First-principles data

crystal & symmetry & functional & remark & result \\
\hline
BPdZr & Pmmm & r2SCAN meta-GGA & - & formation energy -0.90 eV per atom \\
Cr$_{2}$NiO$_{6}$Zr & Pca2$_{1}$ & r²SCAN+U & the magnetic order is undecided & largest atomic moment 2.39 μB; magnetisation 0.46 T; lead of parallel spins over the best other order -45 meV per magnetic atom \\
C$_{2}$MnO$_{6}$Sr & P$\bar{1}$ & r²SCAN+U & - & magnetic moment 0.00 μB per atom \\
Y2PtO5 & P3m1 & r2SCAN meta-GGA & - & theoretical band gap 2.02 eV \\